We ran optB88-vdW//rev-vdW-DF2 on dissociation of adsorbed Si3H8 into adsorbed SiH3SiH2 and SiH3 on the Si-terminated (111) surface of C54 TiSi2 carrying 4.4 CH3CH(CH3)O per nm² (slab cell with a surface area of 1.36 nm²) (remark: the same calculation in rev-vdW-DF2 missed its lab check on clean surfaces' barriers; the surface itself rearranges; the layer rearranges into a higher form than its reference, and a lower one may exist; an adsorbed state may be short-lived; the layer has a lower arrangement that the search missed; the saddle has no imaginary mode on a rigid slab; counts from the reactant's rearranged layer; the top may be too high, as its layer is in a higher form than the reactant's; the search may have missed a lower arrangement of the layer) and found that its reverse activation barrier from the separately adsorbed products is 1.29 eV.

We ran r²SCAN on HSE06 geometries on the N-Sc pair (N(O)–Sc(Hf)) in HfZrO4 (HZO) in Pc (polar orthorhombic phase, Hf and Zr in alternate (001) planes, charge +3, spin 1/2, on the O site with 2 Hf and 1 Zr at a mean 2.11 Å, about C1 symmetry, nucleus: O with 1 N at 1.35 Å, 1 Sc at 2.25 Å and 2 Zr at 2.31 to 2.45 Å, 1.35 Å from the atom with the most spin) (remark: in a test radical the isotropic part was over 25% off the all-electron value) and found that its isotropic ¹⁷O hyperfine coupling a is -25.6 MHz and its axial ¹⁷O hyperfine coupling b (A∥ = a + 2b) is -26.8 MHz.

When the elementary step SiH3CH3(ads) → SiH2CH3(ads) + H(ads) on CH3-precovered (7.6 nm⁻²) δ-Ni2Si(100) with Ni termination, indexed in the b < a < c setting (slab cell with a surface area of 1.05 nm²) is calculated with rev-vdW-DF2 (remark: this method missed its lab check on clean surfaces' barriers; the layer rearranges into a higher form than its reference, and a lower one may exist; the search may have missed a lower arrangement of the layer; getting through the layer probably has a higher barrier; it binds differently on the clean surface), the energy of the transition state less that on the clean surface, both relative to the gas is 1.88 eV.

When the band of the torsion of OH bonded to Si (mixed with the torsion of NH2 bonded to N; 3 modes per cell) at the reacting site after the step O-MoCl4* + N2H4 → O-MoCl3(NHNH2)* + HCl (earlier: MoCl5 binds at O-H and loses Cl as HCl) on α-cristobalite SiO2(101) surface with 4.9 single silanol groups per nm² (1.6 nm² per periodic cell) is calculated with PBEsol (remark: such values missed their lab check in r2SCAN+rVV10; the product may have lower forms; less sure, as it couples to atoms that were held), the harmonic wavenumber (intensity-weighted mean) is 584 cm-1.

We ran HSE06 on r²SCAN geometries on a metal with a share of the trapped electrons at an O vacancy holding one H (charge -1; with two electrons trapped on metals) in amorphous In-Ga-Zn oxide (In:Ga:Zn = 4:2:3) (remark: such values missed their lab check, which had only other elements; a learned potential made the glass; most sites may ionize in a larger cell; some sites include a lasting rearrangement of the glass; most sites are probably less stable than at charge +1) and found that its size of the quadrupole coupling C_Q of ¹¹⁵In (mean over the 10 sites where it's bonded to 4 O) is 249 MHz and its size of the quadrupole coupling C_Q of ¹¹⁵In (mean over the 5 sites where it's bonded to 5 O) is 221 MHz.

When the transition state of the gas-phase silylation Pt(MeCp)(CH3)3 + Si2Cl6 → Pt(SiCl3)(MeCp)(CH3)2 + SiCl3CH3 (on the singlet surface) is calculated with ωB97X-D3(BJ), the Pt-C distance (breaking bond) is 2.45 Å, the Pt-C Mayer bond order (breaking bond) is 0.41, the Si-Si distance (breaking bond) is 3.37 Å, the Si-Si Mayer bond order (breaking bond) is 0.18, the Pt-Si distance (forming bond) is 4.03 Å and the Pt-Si Mayer bond order (forming bond) is 0.00.

We ran transition-state theory on rev-vdW-DF2//r²SCAN+rVV10 on the reaction Si-H* + TaF5 → Si-TaF4* + HF (ligand exchange on a hydrogen-ended surface) on H:Si(100)-2×1 with both atoms of every dimer singly terminated (A_cell = 1.18 nm²) (remark: not checked against measurements) and found that its log10 of the rate of crossing the barrier in s⁻¹ (from the gas at 1 Torr, per free site, 100 °C) is -13.7, its log10 of the rate of crossing the barrier in s⁻¹ (from the gas at 1 Torr, per free site, 200 °C) is -10.5, its log10 of the rate of crossing the barrier in s⁻¹ (from the gas at 1 Torr, per free site, 300 °C) is -8.4, its log10 of the rate of crossing the barrier in s⁻¹ (from the gas at 1 Torr, per free site, 400 °C) is -6.9, its log10 of the rate constant of crossing the barrier in s⁻¹ (from the adsorbed state, 100 °C) is -8.1 and its log10 of the rate constant of crossing the barrier in s⁻¹ (from the adsorbed state, 200 °C) is -3.7.

We ran one-shot HSE06 on r²SCAN+rVV10 orbitals and geometries on a free-standing (010) film of 2 cation layers cut from polar orthorhombic (Pca21) HfO2 (polar axis c, with 2 × (O replaced by 2 F) on each face per 26 Å² cell) (remark: not checked against measurements; it may have no barrier to the lower form; only metastable) and found that its surface energy (mean of both faces, relative to the crystal and free HF and H2O at 0 K) is -0.85 J/m² and its energy relative to the bulk monoclinic (P21/c) phase and free HF and H2O at 0 K is -627.5 meV per cation.